21R-SiC, Na substitutional on Si (NaSi) (site 6 of 7), with 3.57% sodium | DFT (LDA) | total magnetization of the cell: 1 μB | max. atomic spin moment m_s: 0.417 μB